crystal  symmetry  system  theory  result  expt.
SrTiO3  Amm2  +3% uniaxial strain along [001], other dimensions held  GW (G₀W₀@LDA)  calculated energy gap 3.99 eV  unstrained SrTiO3 (perovskite): band gap = 3.2 eV (approximate value)
SnTiSr2O6  I4/m, #87  -4.5% biaxial strain in the (100) plane, other dimensions held  optB88-vdW  elastic strain energy 70.73 meV atom⁻¹; average in-plane stress (σxx + σyy)/2 (tensile > 0) -21.68 GPa  -
InGaAsSb  P3m1  -  WC  calculated energy gap 0.00 eV  -
WMoTe4  C2/m  -1.6% uniaxial strain along [001]  rev-vdW-DF2  calculated energy gap 0.74 eV  -
ordered MnTe0.5Se0.5  P3m1, #156  spins alternating (11-20) planes  optB88-vdW  V/N 27.6 Å3/atom  -
Hf3TiN4  I4/mmm  +2.4% biaxial strain in the (001) plane  PET-MAD-S 1.6 (machine-learned potential)  V/N 11.6 Å3/atom  -
Zn5CdO6  P3m1, #156  -0.5% biaxial strain in the (0001) plane  HSE06@PBE  calculated energy gap 1.71 eV  -
GaCr3B4  Pmmm, #47  +2.4% biaxial strain in the (001) plane  PBEsol  calculated energy gap 0.00 eV  -
ordered Ta0.5Nb0.5WO4  Pm, #6  +3% uniaxial strain along [001]  PBEsol  V/N 11.3 Å3/atom  -
rutile tin dioxide  -  -1.5% uniaxial strain along [001]  PBEsol  elastic strain energy 2.715 meV atom⁻¹; uniaxial stress (tension positive) -4.644 GPa  -
hP12-tungsten diboride  P6_3/mmc, #194  -  PBE  density of states within about 0.4 eV of the Fermi energy 0.278 states/eV per atom  -
ordered Bi2S1.5Te1.5  -  isolated sheet, +2% uniaxial strain in its plane, at right angles to a shortest lattice vector  PBE  hole effective mass mh* harmonically averaged over directions 0.702 mₑ  -
calcium disilicide (CaSi2)  P4_332, #212  -  PBE  calculated density 2.464 g/cm³; nearest-neighbor distance averaged over all atoms 2.614 Å; length of lattice vector a 6.378 Å; average Ca-site bond length (8 nearest neighbors) 3.185 Å  CaSi2 (R-3m): density = 2.41 g/cm³ (X-ray)
FeAg5Ge2O8  C2, #5  -  PBE+U  V/N 15.2 Å3/atom  -
Al3As2Sb  P3m1  +0.5% biaxial strain in the (10-10) plane  PBEsol  lowest Γ-point phonon frequency excluding acoustic modes (imaginary reported as negative) 51.00 cm^-1  -
Al3In2N2As3  R3m, #160  -  PBEsol  ΔHf -0.20 eV/atom  -